Computed values

- TaW3B4 (space group Pmm2, #25), (111) slab: r2SCAN meta-GGA r2SCAN-calculated adsorption energy E_ads for N2 -0.78 eV